Calculations on the point defect Na_{Mo} in 3R-MoS2 (R3m, No. 160) with hybrid DFT (HSE06) (remark: a charge may not be stable) yield a (3-/2-) level's depth below the conduction band minimum of 0.06 eV.
With rev-vdW-DF2//r²SCAN+rVV10, we obtain for the reaction SbH* → Sb* + H* (decomposition of an adsorbed fragment; the group's H moves to a surface Ge atom that is three or more bonds from its site) bridging neighbouring atoms of two dimers in one row (Ge and Ge) on otherwise clean Ge(001)-2×1 (2.56 nm² cell) (remark: not checked against measurements) an E_rxn of -0.31 eV.
With optB88-vdW//rev-vdW-DF2, we obtain for the reaction Pt(CH3)2(cod)(g) → Pt(s) + 11/2 C(s) + 9/2 CH4(g) (cod: 1,5-cyclooctadiene) (remark: this method missed its lab check, putting depositions too far uphill) an electronic contribution to the reaction energy of -4.57 eV, a thermodynamic driving force as ΔG of reaction at 200 °C, each gas at 1 bar of -7.03 eV, a thermodynamic driving force as ΔG of reaction at 300 °C, each gas at 1 bar of -7.49 eV and a thermodynamic driving force as ΔG of reaction at 400 °C, each gas at 1 bar of -7.93 eV.
With PBE0-D3(BJ)/SMD//B3LYP-D4 with no outer waters, we obtain for the aqueous conversion of [Fe(C3H3O4)(H2O)5]⁺ (octahedral, quintet, ligand bound by 1 carboxyl O, protonated at carboxyl O) to [Fe(C3H3O4)(H2O)3]⁺ (trigonal bipyramidal, quintet, ligand bound by 2 carboxyl O, protonated at carboxyl O) (balanced by liquid water; ligand, in any protonation state: malonate) (remark: not checked against measurements) a ΔG⦵ at 25 °C of 5.6 kJ/mol.
Calculations on the reaction N-H* + SiH(NMe2)3 → N-SiH(NMe2)2* + HNMe2 (first ligand exchange) on α-cristobalite SiO2(101) surface with 4.9 NH2/nm² (1.63 nm² cell) with r²SCAN+rVV10 (remark: this method missed its lab check on barriers; the surface is metastable, as it has a lower form) yield an E(TS) − E(adsorbed reactants) of 1.51 eV, a transition-state energy relative to the separated reactants of 0.65 eV, an activation barrier for the reverse reaction, starting from the adsorbed products of 1.52 eV and a largest energy rise from any state to any later state along the reaction coordinate, including product desorption of 1.51 eV.
Calculations on an O vacancy with 2 N in place of 2 O beside it near the interface of amorphous SiO2 on amorphous InGaZnO4 (1.6 Å into the amorphous SiO2 from interface 1) with TASK (remark: one site in one model; shallow levels aren't counted; includes a wider rearrangement of the stack) yield an equilibrium trap charge state with E_F at E_v of a-InGaZnO4 of 4 e and a thermodynamically stable charge state for E_F at the a-InGaZnO4 CBM of 0.00 e.
With RPBE on r²SCAN geometries, we obtain for the point defect Zr_{Mo} in Mo3Al (Pm-3n, No. 223) (remark: not checked against measurements) a defect formation energy of dissolved Zr, chemical potentials fixed by bulk Zr and bulk Mo of 0.25 eV.
With DFT (r2SCAN), we obtain for an O atom (bonded to 3 Ga; 3.06 Å from the defect) (the lower in shift of 2 such) at an O vacancy with one H 3.0 Å away (charge -1; as H on metal; the missing O was bonded to 3 Ga; the metals nearest to the vacant site are Ga at 1.5 Å, Ga at 1.8 Å, Ga at 2.3 Å, Ga at 3.2 Å and Ga at 3.5 Å) in amorphous Ga2O3 (remark: not checked against measurements; a learned potential made the glass; metals trap two of the electrons; without the cell's charged background, about 0.2 eV higher per unit of positive charge; with the core hole its sign may differ) an O 1s binding energy shift in the initial-state approximation, relative to the O mean in the pristine film of -0.46 eV and an O 1s binding energy shift without final-state effects, relative to the same atom in the absence of the defect of 0.27 eV.